Fe at the Cr position (site 1 of 2) in CaCrF5 (C2/m) (substituted fraction x = 1/4) was studied in HSE06, where its theoretical largest gap near EF equals 3.771 eV, its theoretical gap between the highest occupied and lowest unoccupied levels equals 3.771 eV, its net magnetic moment of the simulation cell (spin only) equals 2 μB and its highest spin magnetic moment among all atomic sites equals 4.366 μB. The (1 0 0) face of CrSnO4 (I-4m2) (t_film = 7.6 Å) was studied in BEEF-vdW (remark: doubtful: it includes the strain energy of another functional's geometry), where its specific surface energy equals 0.67 J m-2. In2AlAs3 (C2221) was studied in PET-OMAD-S (machine-learned potential), where its atomic volume equals 26.3 Å3/atom. Within HLE17, La at the Y position in Y3InO (P6_3/mmc) (16.7% La substitution) is found to have a mean density of states in a window of roughly ±0.4 eV centred on EF of 1.055 states/eV per atom. The (1 1 0) face of Sr4RhAg2 (C2/m) (t_film = 8.8 Å) was studied in HSE12 (remark: doubtful: it includes the strain energy of another functional's geometry), where its specific surface energy equals 0.56 J m-2. A neutral Ca monovacancy in RbKCaH4 (I4mm) (supercell size: 35 atoms) was studied in r²SCAN, where its theoretical largest gap near EF equals 1.596 eV and its theoretical gap between the highest occupied and lowest unoccupied levels equals 0.067 eV. Within r²SCAN, Zn at the Fe position in FePt2Ni (P4mm) (substituted fraction x = 1/8) is found to have an atomic volume change ΔΩ/Ω0 of 0.150 %. The (1 0 0) face of ordered PtGe0.5Sn0.5 (Pmmn) (t_film = 11.9 Å) was studied in r²SCAN+rVV10, where its work function φ equals 4.76 eV. Within PET-OMat-S (machine-learned potential), the (1 0 0) face of MnCo5Ga2 (I4/mmm) (t_film = 8.0 Å) is found to have a specific surface energy of 1.70 J m-2. As at the Se position in yttrium fluoroselenide (P-6m2) (5.56% As substitution) was studied in rMS-RPBEl, where its net magnetic moment of the simulation cell (spin only) equals 0.999 μB and its highest spin magnetic moment among all atomic sites equals 0.271 μB. Within SOGGA, Sc at the Np position in a sheet of NpSeO5 (substituted fraction x = 1/4) is found to have an electron affinity of 6.58 eV. A neutral Ge-on-Ni antisite (site 2 of 4) in Ti5Ni5Ge6 (Pm) (supercell size: 32 atoms) was studied in BEEF-vdW, where its mean density of states in a window of roughly ±0.4 eV centred on EF equals 0.622 states/eV per atom. PdAu5Cu4 (Cmmm) was studied in EAM (force field), where its modulus of rigidity (Hill average) equals 35.03 GPa, its Young's modulus (Voigt–Reuss–Hill average) equals 97.04 GPa, its ω_max(Γ) of the simulation cell equals 200.7 1/cm, its excess enthalpy over a mechanical mixture of I4/mmm Au3Cu2 and I4/mmm Pd3Cu2 equals 4.759 meV/atom, its Voigt-Reuss-Hill Poisson ratio ν_VRH equals 0.385 and its polycrystalline P-wave velocity equals 3.516 km/s. Within PBEsol0, ordered CuIn0.5Ga0.5O2 (Imm2) is found to have a theoretical largest gap near EF of 2.727 eV and a theoretical gap between the highest occupied and lowest unoccupied levels of 2.727 eV. Au2Ag7PdSn2 (Cm) was studied in MS-PBEl, where its mean density of states in a window of roughly ±0.4 eV centred on EF equals 0.286 states/eV per atom. Ga at the Al position (site 6 of 6) in ordered AlP0.875As0.125 (Amm2) (substituted fraction x = 1/16) was studied in PBEsol, where its theoretical largest gap near EF equals 1.327 eV and its theoretical gap between the highest occupied and lowest unoccupied levels equals 1.327 eV. ordered Ga0.25Al0.75As0.75Sb0.25 (P3m1) was studied in PBEsol, where its elastic tensor component C44 equals 28.00 GPa, its Voigt-Reuss-Hill Poisson ratio ν_VRH equals 0.271, its Vickers hardness (empirical model) equals 5.321 GPa, its polycrystalline P-wave velocity equals 5.136 km/s, its polycrystalline transverse sound velocity equals 2.881 km/s and its θD from elastic constants equals 329.5 K. The (11-20) face of ordered Cd0.25Hg0.75S0.5Te0.5 (R3m) (t_film = 8.7 Å) was studied in HISS, where its electron affinity equals 4.14 eV. Ni2ZnSn3Pb (Cm) was studied in MACE-MPA-0 (machine-learned potential), where its bulk modulus B equals 66 GPa. The (1 1 0) face of NbW4 (C2/m) (t_film = 4.2 Å) was studied in HSE06, where its work function φ equals 4.47 eV. Within LDA, the (0001) face of hafnium digermanide (P6_222) (t_film = 16.3 Å) (remark: doubtful) is found to have a mean density of states in a window of roughly ±0.2 eV centred on EF of 0.474 states/eV per atom. Within r²SCAN, a neutral Co vacancy (4-fold site) in TiCo2NiSi2 (Pmn21) (24-atom cell) is found to have an average outward movement of the atoms coordinating the defect site of -0.124 Å and a maximum host-atom displacement Δr_max of 0.347 Å. W2RuPt (I4/mmm) was studied in AM05, where its mean density of states in a window of roughly ±0.4 eV centred on EF equals 0.516 states/eV per atom. The (1 1 0) face of TaRh2Ga (P4/mmm) (t_film = 8.1 Å) was studied in HSE03+SOC, where its work function φ equals 4.57 eV. The (11-20) face of ordered Mg0.25Hg0.75Te (R3m) (t_film = 9.2 Å) was studied in HSEsol, where its electron affinity equals 4.01 eV. The (1 0 0) face of ordered Cd0.6Zn0.4Se0.4Te0.6 (Imm2) (t_film = 6.5 Å) was studied in r²SCAN, where its ionization energy equals 5.43 eV. Within LAK, neutral O in an interstitial position in Ba2RuH6 (Fm-3m) (36-atom supercell, referenced to the pure elements) (remark: doubtful: it includes the strain energy of another functional's geometry) is found to have a defect formation enthalpy ΔHf of -3.05 eV. The (0 0 1) face of ZrNb2Mo2 (Cmcm) (t_film = 4.7 Å) was studied in r²SCAN+rVV10, where its mean density of states in a window of roughly ±0.2 eV centred on EF equals 1.129 states/eV per atom. A neutral Te monovacancy in ordered PtSe1.5Te0.5 (P2/m) (supercell size: 24 atoms) was studied in HSE12, where its mean density of states in a window of roughly ±0.4 eV centred on EF equals 0.217 states/eV per atom. Within HSE06, the (10-10) face of KCoCl3 (P6_3/mmc) (t_film = 5.9 Å) is found to have a theoretical band-gap energy of 4.15 eV. Nb2Ta3Al (R-3m) was studied in WC, where its mean density of states in a window of roughly ±0.4 eV centred on EF equals 0.947 states/eV per atom. The (11-20) face of Cs2KI3 (P-3m1) (t_film = 10.5 Å) was studied in rVV10, where its ionization energy equals 5.29 eV.